DFT results

[r2SCAN meta-GGA] Cd2Zn4SeS5 (P1): volume = 21.9 Å³ per atom
[PET-OMat-S (machine-learned potential)] Ni3PdSi8 (Pm-3m): energy of formation = -0.30 eV per atom
[r²SCAN+D3(BJ)-ATM] Rb2TlInO4 (P2/m), +1% biaxial strain in the (010) plane: lowest optical phonon at the zone centre (negative if imaginary) = 71.72 cm⁻¹, mean electronic relative permittivity = 4.198, long-wavelength refractive index (mean over directions) = 2.049
[HSE06 hybrid DFT] BaSr2SnN (P4/mmm): energy of formation = -0.56 eV per atom
[r2SCAN meta-GGA] Na2H2S (C2/c): mean electron mass = 0.44 electron masses
[HSE06 hybrid DFT] Li2MgH4 (I4/mmm): calculated band gap = 3.34 eV
[HSEsol] Tl3BiSe4 (I4/mmm): calculated band gap = 0.00 eV
[DFT-LDA] zinc silicon nitride (R-3m): elastic constant C13 = 105.0 GPa, elastic constant C33 = 538.7 GPa, elastic constant C44 = 80.01 GPa, Poisson's ratio (Hill average) = 0.268, longitudinal speed of sound in a polycrystal = 8.719 km/s, transverse speed of sound in a polycrystal = 4.907 km/s
[HSE06 hybrid DFT] Ba4Au2AsP (P2/m): lattice constant a = 8.285 Å, lattice constant b = 4.757 Å, lattice constant c = 8.241 Å, density = 5.685 g/cm³, mean distance to the nearest neighbour = 3.288 Å, β of the conventional cell = 109.4 °
[vdW-DF2] BaPd2As2 (P4/mmm): volume = 24.9 Å³ per atom
[GW (G0W0 from HSE06)] AgAuICl (Cm): calculated smallest direct gap = 4.021 eV
[GAM] In3AlAs2Sb2 (Pmm2), +2% axial strain in the [010] direction: energy relative to the unstrained cell = 2.470 meV/atom, uniaxial stress, positive in tension = 1.219 GPa
[r2SCAN meta-GGA] bismuth trisulfide (R-3c), -0.8% axial strain in the [0001] direction: energy relative to the unstrained cell = 0.154 meV/atom, uniaxial stress, positive in tension = -0.239 GPa
[PBEsol+DMFT] Ta2NbPt3Al6 (Cmmm): largest lasting moment of a d shell in the paramagnet = 0.128 μB, largest instantaneous moment of a d shell = 1.701 μB, mass enhancement of the quasiparticles = 1.026
[r2SCAN meta-GGA] Ti3GaN (P4/mbm): volume = 13.7 Å³ per atom
[GGA-PBEsol] HfMgAl2 (P4/mmm) (remark: without LO-TO splitting): top optical phonon = 318 cm⁻¹
[r²SCAN+SOC] Mg2BiN (R-3m): volume = 17.6 Å³ per atom
[PET-OMAD-S (machine-learned potential)] LuTiGe4 (Amm2): volume = 17.5 Å³ per atom
[GGA-PBEsol] Ge2N2O (Imm2), (001) biaxial strain, ε = -0.8%: calculated band gap = 2.77 eV
[RPA@r²SCAN] TaGe (Fm-3m): energy of formation = 0.07 eV per atom
[HSE06+D3] Cu2SnBr6 (R-3): calculated smallest direct gap = 1.635 eV
[MACE-MPA-0 (machine-learned potential)] CsRbNa2Ti2O6 (Amm2), uniaxial ε_[100] = +3.6%, ε⊥ = 0: energy relative to the unstrained cell = 11.98 meV/atom, uniaxial stress, positive in tension = 6.383 GPa
[HSE12] MoPt4 (I4/m): lowest optical phonon at the zone centre (negative if imaginary) = 114.2 cm⁻¹
[r²SCAN+D4] In4P2AsSb (R3m): volume = 28.4 Å³ per atom
[HSE06 hybrid DFT] W2Mo2Si5Ge3 (I4mm): calculated band gap = 0.00 eV
[r2SCAN meta-GGA] Hf2ZrTi3Nb3Ga3 (Cmm2): volume = 18.0 Å³ per atom
[PET-OMat-S (machine-learned potential)] BaLu2O4 (Fd-3m): elastic constant C11 = 106.3 GPa, elastic constant C12 = 114.9 GPa, elastic constant C44 = -43.32 GPa
[HSE12s] Zr2Nb2CoIrSi4 (C222): net moment = 0.36 μB per atom
[vdW-DF-cx] Ti3MoCu2 (P-3m1): energy of formation = -0.09 eV per atom
[r²SCAN+rVV10] Rh4Co (I4/m): energy of formation = 0.03 eV per atom
[r2SCAN meta-GGA] Ti2CoSi (F-43m): lowest optical phonon at the zone centre (negative if imaginary) = 215.2 cm⁻¹
[GGA-PBEsol] AlBAs2 (P-4m2): calculated smallest direct gap = 0.408 eV